rev-vdW-DF2 on r2SCAN+rVV10 geometries run on ZrO₂ glass, reaction Zr-O + H2 → Zr-H + H-O of one molecule with one Zr-O bond, one site chosen for a low-lying TS, d(Zr–O) = 2.01 Å, ∠Zr–O–Zr = 150°, 7 O on the attacked Zr, 2 Zr on the leaving O (remark: the same calculation in r2SCAN+rVV10 missed its lab check on reaction energies; a learned potential made the glass; other bonds change too; the search is unsure in glasses with a metal; the attacked bond doesn't fully break) finished: energy of reaction from the separated gas molecule and glass, negative when energetically favored = 0.53 eV
r2SCAN+rVV10//rev-vdW-DF2 run on CH₃N(ads) → CH₃(ads) + N(ads) on the Ru(101̄5) surface (remark: not checked against measurements) finished: ΔE of reaction with adsorbates at infinite separation = -0.63 eV
rev-vdW-DF2 run on reaction SiCl* → Cl* + Si* on Si-terminated ZrSi2(021) (axes c < a < b) (remark: not checked against measurements) finished: ΔE of reaction with adsorbates at infinite separation = -0.39 eV
rev-vdW-DF2 run on reaction NO* → N* + O* on Mo/N-terminated β-Mo2N(001) (remark: not checked against measurements) finished: ΔE of reaction with adsorbates at infinite separation = -1.80 eV
optB88-vdW//rev-vdW-DF2 run on Si₃H₈_ads → SiH₃SiH₂SiH₂_ads + H_ads step on the Ru/Si-terminated surface of CsCl-type RuSi(110) (remark: not checked against measurements; an adsorbate has partly split) finished: ΔE of reaction with adsorbates at infinite separation = 0.16 eV
r2SCAN+rVV10 run on amorphous SiO2 with 4.1 OH per nm², reaction O-H* + HfCp(NMe2)3 → O-Hf(C5H5)(NMe2)2* + HNMe2 (HfCp(NMe2)3 = (cyclopentadienyl)tris(dimethylamido)hafnium) at a full inhibitor layer of pivalic acid (bound by tBuCOOH + OH* → C5H9O2* + H2O; 2.8 per nm²), less one molecule per cell,, 1.45 nm² cell (remark: not checked against measurements; one patch of a glass that a learned potential made; the slab has a lower form) finished: reaction energy with the products still adsorbed, referenced to the separated reactants = -0.40 eV
RPBE//rev-vdW-DF2 run on decomposition of adsorbed CH₂NH₂ to adsorbed CH₂NH and adsorbed H on the silicon-terminated (101̄1) face of hexagonal MoSi₂ (remark: not checked against measurements; the surface itself rearranges) finished: ΔE of reaction with adsorbates at infinite separation = -0.32 eV
RPBE//rev-vdW-DF2 run on reaction Ti(CH3)2Cp2* → Ti(cyclo[CCHCHCHCH])(CH3)2(Cp)* + H* on Si-terminated C54-TiSi2(111) (remark: this method puts whole depositions too far uphill) finished: ΔE of reaction with adsorbates at infinite separation = 0.19 eV
rev-vdW-DF2 run on CH₂NH₂(ads) → CHNH₂(ads) + H(ads) on the Mo(111) surface (remark: not checked against measurements) finished: ΔE of reaction with adsorbates at infinite separation = 0.00 eV
HSE06-D3(BJ)//r2SCAN+rVV10 run on LaF₃ (0001), ligand transfer F* + Hacac → acac* + HF, which hands acac to a top La atom (originally bonded to 9 F), in-plane supercell area: 1.33 nm2 (remark: not checked against measurements; other bonds change too; the product has a lower form) finished: ΔE_rxn (separated reactants → separated products) = 0.32 eV, product desorption energy = 0.87 eV
rev-vdW-DF2//r2SCAN+rVV10 run on amorphous Si₃N₄ with surface densities of 4.3 NH₂ and 4.3 NH per nm², reaction Si(OH)(OtBu)3 → C12H27O4Si* + H* (by O-H scission, opening one of the surface's Si-N bonds; Si(OH)(OtBu)3 = tris(tert-butoxy)(hydroxy)silane), 1.16 nm² periodic slab model (remark: not checked against measurements; its edge-sharing tetrahedra may be unusually reactive; one patch of a glass that a learned potential made; the slab has a lower form) finished: E(adsorbed products) − E(separated reactants), with the surface annealed = -1.64 eV
rev-vdW-DF2//r2SCAN+rVV10 run on Al₂O₃(0001) (α phase, clean surface), etch step SF4(g) → F (on 1 Al) + SF3 (near the surface, with no covalent bond to it), where the SF3 is held as a cation (SF4 breaking its S-F bond), lateral cell size: 1.37 nm² (remark: not checked against measurements) finished: ΔE (separated reactants → product) = -1.77 eV
optB88-vdW//rev-vdW-DF2 run on CH₃N(ads) → CH₃(ads) + N(ads) on the Rh(111) surface (remark: not checked against measurements) finished: ΔE of reaction with adsorbates at infinite separation = 0.47 eV
rev-vdW-DF2 run on TaNI₄* → TaI₄* + N* on ε-TaN(101̄1) (N-terminated) (remark: this method puts whole depositions too far uphill) finished: ΔE of reaction with adsorbates at infinite separation = 0.70 eV
optB88-vdW//r2SCAN+rVV10 run on clean tungsten (110) surface, reaction [C4H7O]* + Mo(CO)6 → [C4H7O]Mo(CO)5* + CO at a full inhibitor layer of butanal (bound by butanal → C4H7O* + ½ H2; 4.0 per nm²), 1.48 nm² periodic slab model (remark: not checked against measurements; the separated products may be too high) finished: ΔE_rxn (separated reactants → separated products) = 1.32 eV
ωB97M-V//r2SCAN+rVV10 with a CCSD(T) cluster correction run on otherwise H-passivated Si(001)-2×1 surface, reaction SiH2CH3* + H* → SiH2* + CH4(g) (elimination from an adsorbed fragment; the group's CH3 leaves with the other site's H) at the two atoms of one dimer (Si-SiH2CH3 and Si-H), 2.36 nm² simulation cell (remark: not checked against measurements; the path's product lies well above the lowest) finished: reaction energy with products at infinite separation = 2.44 eV, ΔE_rxn (adsorbed products, before desorption) = 2.34 eV, desorption energy of the gaseous product = 0.11 eV
rev-vdW-DF2//r2SCAN+rVV10 run on adsorbate-free Ir(111), reaction F* + SiF3* → SiF4 (ligand's removal by a reducing agent's fragment; following SiF4 → SiF3* + F*; the grafted Si is bonded to one Ir of the surface), 1.02 nm² simulation cell (remark: not checked against measurements) finished: reaction energy with products at infinite separation = -0.45 eV, ΔE_rxn (adsorbed products, before desorption) = -0.64 eV, desorption energy of the gaseous product = 0.19 eV
optB88-vdW//rev-vdW-DF2 run on surface reaction SiI_ads → I_ads + Si_ads on the Si termination of PtSi(011) (unit cell with b < a < c) (remark: not checked against measurements) finished: ΔE of reaction with adsorbates at infinite separation = -0.21 eV
HSE06-D3(BJ)//r2SCAN+rVV10 run on amorphous HfO₂ with 6.7 OH/nm², reaction O-[C3H9Si]* + MoO2Cl2 → O-MoOCl2(O[C3H9Si])* at a full inhibitor layer of (dimethylamino)trimethylsilane (bound by SiMe3(NMe2) + H* → SiC3H9* + C2H7N; 2.5 per nm²), 1.19 nm² periodic slab model (remark: not checked against measurements; one patch of a glass that a learned potential made) finished: reaction energy with the products still adsorbed, referenced to the separated reactants = -1.12 eV
optB88-vdW//rev-vdW-DF2 run on W(CH₂)(CH₃)(ads) → W(CH₃)(ads) + CH₂(ads) on Si-terminated t-WSi₂(112) (remark: this method puts whole depositions too far uphill; the surface itself rearranges) finished: ΔE of reaction with adsorbates at infinite separation = 0.13 eV
optB88-vdW//rev-vdW-DF2 run on reaction Ti(N(CH3)2)2Cl2* → Ti(CH3NCH2)(N(CH3)2)Cl2* + H* on Al-terminated γ-TiAl(110) (remark: this method puts whole depositions too far uphill) finished: ΔE of reaction with adsorbates at infinite separation = 0.06 eV
ωB97M-V//r2SCAN+rVV10 run on otherwise clean Al₀.₅Ga₀.₅N(101̄0) surface, reaction H* + H* → H2(g) (recombinative desorption) at two bonded surface atoms (Ga-H and N-H), 1.27 nm² simulation cell (remark: not checked against measurements; one random arrangement of the alloy) finished: reaction energy with products at infinite separation = 1.99 eV, ΔE_rxn (adsorbed products, before desorption) = 1.80 eV, desorption energy of the gaseous product = 0.19 eV
RPBE//rev-vdW-DF2 run on the reaction Ir(acac)(CO)* → Ir(acac)* + CO* on Al/Ir-terminated IrAl(110), acac: acetylacetonate (remark: this method puts whole depositions too far uphill) finished: ΔE of reaction with adsorbates at infinite separation = 0.03 eV
rev-vdW-DF2 run on SiH₃CH₃* → CH₃* + SiH₃* over Ni-terminated δ-Ni₂Si (100) (b < a < c) (remark: not checked against measurements) finished: ΔE of reaction with adsorbates at infinite separation = -0.04 eV